Calculated properties

* Cl/Pd(100) with 3.3 Cl atoms nm⁻² adsorbed on the originally clean surface, reaction HCl(g) → Cl(surface) + 1/2 H2(g), 1.21 nm² cell: r2SCAN+rVV10 (remark: this method missed its lab check; its electronic state is in doubt; r2SCAN+rVV10's magnetism here may be an artefact) mean energy change of the reaction on going from zero to this coverage -1.44 eV
* GaN(10-10) (one NH$_2$ per top Ga, one H per top N) after HCl adsorption of 6.1 nm⁻², reaction HCl(g) → HCl(surface, split or whole), 0.99 nm² cell: rev-vdW-DF2//r2SCAN+rVV10 (remark: not checked against measurements) mean energy change of the reaction on going from zero to this coverage -1.40 eV, mean reaction energy between 4.1 nm⁻² and this coverage -1.02 eV
* initially unpassivated 4H-SiC(11-20) with 14.9 nm⁻² adsorbed H, reaction 1/2 H2(g) → H(surface), 1.07 nm² cell: r2SCAN+rVV10 (remark: this method missed its lab check on metals) mean energy change of the reaction on going from zero to this coverage -1.30 eV, mean reaction energy between 11.2 nm⁻² and this coverage -1.32 eV
* TiSi$_2$(C54)(001), rearranged from the bare surface, at 15.3 adsorbed Br per nm², reaction Br(g) → Br(surface), 1.57 nm² cell: r2SCAN+rVV10 (remark: not checked against measurements; a lower structure may exist; a rebuilt layer, which a real surface needn't reach; r2SCAN+rVV10's magnetism here may be an artefact) mean energy change of the reaction on going from zero to this coverage -2.79 eV
* initially bare α-MoO3(010), after adsorbing 5.4 HBr per nm², reaction HBr(g) → HBr(surface, split or whole), 1.29 nm² cell: HSE06//r2SCAN+rVV10 (remark: not checked against measurements; a rebuilt layer, which a real surface needn't reach; the slab may be too thin) mean energy change of the reaction on going from zero to this coverage -0.27 eV, mean reaction energy between 3.1 nm⁻² and this coverage -0.31 eV
* initially clean Si(111)-(2×2) adatom–rest-atom surface after adsorption of 10.4 Cl atoms per nm², reaction Cl(g) → Cl(surface), 1.53 nm² cell: RPBE//r2SCAN+rVV10 (remark: r2SCAN+rVV10 missed its lab check on metals; a rebuilt layer, which a real surface needn't reach) mean energy change of the reaction on going from zero to this coverage -3.29 eV
* O/Au(111) with 13.7 O atoms nm⁻² adsorbed on the originally clean surface, reaction 1/2 O2(g) → O(surface), 0.87 nm² cell: r2SCAN+rVV10 (remark: this method missed its lab check; a rebuilt layer, which a real surface needn't reach) mean energy change of the reaction on going from zero to this coverage -0.14 eV, mean reaction energy between 10.3 nm⁻² and this coverage -0.03 eV
* fluorinated anatase TiO2(101), with 5.2 terminal F and 5.2 bridging F per nm², after adsorbing 5.2 HF per nm², reaction HF(g) → HF(surface, split or whole), 1.16 nm² cell: r2SCAN+rVV10 (remark: not checked against measurements; a rebuilt layer, which a real surface needn't reach) mean energy change of the reaction on going from zero to this coverage -0.78 eV, mean reaction energy between 3.4 nm⁻² and this coverage -0.74 eV
* H-terminated Ge(111) surface, one H atop each top Ge atom, after Br substitution of 0.8 H nm⁻², reaction H(surface) + HBr(g) → Br(surface) + H2(g), 1.25 nm² cell: RPBE//r2SCAN+rVV10 (remark: r2SCAN+rVV10 missed its lab check on metals) mean energy change of the reaction on going from zero to this coverage -0.73 eV
* N/Ag(111) with 13.9 N atoms nm⁻² adsorbed on the originally clean surface, reaction NH3(g) → N(surface) + 3/2 H2(g), 0.86 nm² cell: rev-vdW-DF2//r2SCAN+rVV10 (remark: r2SCAN+rVV10 missed its lab check; a rebuilt layer, which a real surface needn't reach; the slab may be too thin) mean energy change of the reaction on going from zero to this coverage 3.49 eV
* AlN(10-10), with one NH2 on each top Al and one H on each top N, after replacing 6.5 NH2 per nm² by Br, reaction NH2(surface) + HBr(g) → Br(surface) + NH3(g), 0.93 nm² cell: r2SCAN+rVV10 (remark: not checked against measurements) mean energy change of the reaction on going from zero to this coverage -0.62 eV, mean reaction energy between 4.3 nm⁻² and this coverage -0.15 eV
* Ru(0001) precovered with 1/4 ML O in hcp hollow sites (2×2) after adsorption of 15.9 F atoms per nm², reaction 1/2 F2(g) → F(surface), 1.01 nm² cell: rev-vdW-DF2//r2SCAN+rVV10 (remark: r2SCAN+rVV10 missed its lab check; a rebuilt layer, which a real surface needn't reach) mean reaction energy between 11.9 nm⁻² and this coverage -1.93 eV
* HF/hydroxylated β-Ga$_2$O$_3$(010) (HF coverage 5.8 nm⁻², initial terminal OH 5.8 nm⁻², initial bridging OH 5.8 nm⁻²), reaction HF(g) → HF(surface, split or whole), 1.37 nm² cell: RPBE//r2SCAN+rVV10 (remark: not checked against measurements; the starting surface has a lower form) mean energy change of the reaction on going from zero to this coverage -0.72 eV, mean reaction energy between 4.4 nm⁻² and this coverage -0.67 eV
* H/β-Si$_3$N$_4$(0001) (reconstructed, no other adsorbates, H coverage 5.3 nm⁻²), reaction 1/2 H2(g) → H(surface), 1.50 nm² cell: HSE06//r2SCAN+rVV10 (remark: not checked against measurements; a rebuilt layer, which a real surface needn't reach; its edge-sharing tetrahedra may be unusually reactive) mean energy change of the reaction on going from zero to this coverage -1.34 eV, mean reaction energy between 4.0 nm⁻² and this coverage -1.03 eV
* hydroxyl-terminated monoclinic-phase ZrO$_2$(001) carrying 7.5 bridging OH groups per nm², after 7.5 OH groups per nm² were each replaced by one Br, reaction OH(surface) + 1/2 Br2(g) → Br(surface) + 1/2 O2(g) + 1/2 H2(g), 1.07 nm² cell: rev-vdW-DF2//r2SCAN+rVV10 (remark: not checked against measurements) mean energy change of the reaction on going from zero to this coverage 2.11 eV
* clean hexagonal La$_2$O$_3$(0001) after uptake of 7.5 HF/nm², reaction HF(g) → HF(surface, split or whole), 1.20 nm² cell: RPBE//r2SCAN+rVV10 (remark: not checked against measurements; a rebuilt layer, which a real surface needn't reach) mean energy change of the reaction on going from zero to this coverage -2.03 eV, mean reaction energy between 5.8 nm⁻² and this coverage -2.06 eV
* originally bare a-Al$_2$O$_3$ slab with 7.2 S atoms/nm² substituted on O sites, reaction O(surface) + H2S(g) → S(surface) + H2O(g), 1.11 nm² cell: HSE06//r2SCAN+rVV10 (remark: not checked against measurements; a rebuilt layer, which a real surface needn't reach; one patch of a glass that a learned potential made) mean energy change of the reaction on going from zero to this coverage 0.58 eV, mean reaction energy between 5.4 nm⁻² and this coverage 0.75 eV
* TiO$_2$-terminated (001) surface of tetragonal SrTiO$_3$, bare before adsorbing 0.8 HF per nm², reaction HF(g) → HF(surface, split or whole), 1.21 nm² cell: r2SCAN+rVV10 (remark: not checked against measurements) mean energy change of the reaction on going from zero to this coverage -2.10 eV
* initially bare monoclinic WO3(001), after adsorbing 5.5 HF per nm², reaction HF(g) → HF(surface, split or whole), 1.08 nm² cell: rev-vdW-DF2//r2SCAN+rVV10 (remark: not checked against measurements) mean energy change of the reaction on going from zero to this coverage -0.86 eV, mean reaction energy between 3.7 nm⁻² and this coverage -0.90 eV
* initially bare Cu(100), after adsorbing 11.8 F per nm², reaction F(g) → F(surface), 1.01 nm² cell: r2SCAN+rVV10 (remark: this method missed its lab check; a rebuilt layer, which a real surface needn't reach) mean energy change of the reaction on going from zero to this coverage -3.99 eV
* S/Mo(211) with 12.4 S atoms nm⁻² adsorbed on the originally clean surface, reaction H2S(g) → S(surface) + H2(g), 0.97 nm² cell: r2SCAN+rVV10 (remark: this method missed its lab check; a rebuilt layer, which a real surface needn't reach; r2SCAN+rVV10's magnetism here may be an artefact) mean energy change of the reaction on going from zero to this coverage -2.12 eV
* I/Rh(111) with 4.0 I atoms nm⁻² adsorbed on the originally clean surface, reaction I(g) → I(surface), 0.75 nm² cell: r2SCAN+rVV10 (remark: this method missed its lab check; r2SCAN+rVV10's magnetism here may be an artefact) mean energy change of the reaction on going from zero to this coverage -3.53 eV
* ZrN(100) surface carrying 4.8 adsorbed fluorine atoms per nm², with no adsorbates beforehand, reaction 1/2 F2(g) → F(surface), 0.84 nm² cell: r2SCAN+rVV10 (remark: not checked against measurements) mean energy change of the reaction on going from zero to this coverage -5.16 eV, mean reaction energy between 2.4 nm⁻² and this coverage -5.08 eV
* hydroxylated MgO(111), with 13.1 bridging OH per nm², after replacing 1.1 OH per nm² by F, reaction OH(surface) + HF(g) → F(surface) + H2O(g), 0.92 nm² cell: (RPA+rSE)@PBEsol//r2SCAN+rVV10 (remark: not checked against measurements) mean energy change of the reaction on going from zero to this coverage -0.93 eV
* initially bare Cu2O(111), after adsorbing 4.8 HBr per nm², reaction HBr(g) → HBr(surface, split or whole), 1.24 nm² cell: RPBE//r2SCAN+rVV10 (remark: not checked against measurements; a rebuilt layer, which a real surface needn't reach) mean energy change of the reaction on going from zero to this coverage -1.36 eV, mean reaction energy between 2.4 nm⁻² and this coverage -1.04 eV
* bromine-modified Y$_2$O$_3$(111) (bixbyite, bare starting surface, 0.5 substitutions/nm², each replacing one O with 2 Br), reaction O(surface) + Br2(g) → 2 Br(surface) + 1/2 O2(g), 1.94 nm² cell: RPBE//r2SCAN+rVV10 (remark: not checked against measurements) mean energy change of the reaction on going from zero to this coverage -1.58 eV
* diamond(100)-(2×1), with one H on each dimer atom, after adsorbing 1.0 HF per nm², reaction HF(g) → HF(surface, split or whole), 1.01 nm² cell: r2SCAN+rVV10 (remark: this method missed its lab check on metals; a rebuilt layer, which a real surface needn't reach) mean energy change of the reaction on going from zero to this coverage 0.98 eV
* initially bare Nb(110), after adsorbing 26.1 H per nm², reaction H(g) → H(surface), 0.92 nm² cell: rev-vdW-DF2//r2SCAN+rVV10 (remark: r2SCAN+rVV10 missed its lab check) mean energy change of the reaction on going from zero to this coverage -3.10 eV
* α-quartz SiO$_2$(0001) carrying 9.7 F/nm², where 4.2 O/nm² were each replaced by 2 F, reaction O(surface) + 2 HF(g) → 2 F(surface) + H2O(g), 1.44 nm² cell: r2SCAN+rVV10 (remark: not checked against measurements) mean energy change of the reaction on going from zero to this coverage -0.85 eV, mean reaction energy between 2.8 nm⁻² and this coverage -0.90 eV
* otherwise bare amorphous InGaZnO$_4$ slab carrying 3.4 adsorbed HCl per nm², reaction HCl(g) → HCl(surface, split or whole), 1.16 nm² cell: rev-vdW-DF2//r2SCAN+rVV10 (remark: not checked against measurements; a rebuilt layer, which a real surface needn't reach; one patch of a glass that a learned potential made) mean energy change of the reaction on going from zero to this coverage -2.13 eV, mean reaction energy between 1.7 nm⁻² and this coverage -2.16 eV
* initially bare InP(110), after adsorbing 1.4 I per nm², reaction I(g) → I(surface), 1.47 nm² cell: rev-vdW-DF2//r2SCAN+rVV10 (remark: r2SCAN+rVV10 missed its lab check on metals) mean energy change of the reaction on going from zero to this coverage -2.20 eV
* Si–Co–Si-terminated CoSi$_2$(111) dosed from the pristine state to 3.6 adsorbed Cl per nm², reaction 1/2 Cl2(g) → Cl(surface), 1.10 nm² cell: rev-vdW-DF2//r2SCAN+rVV10 (remark: not checked against measurements) mean energy change of the reaction on going from zero to this coverage -1.92 eV, mean reaction energy between 0.9 nm⁻² and this coverage -1.94 eV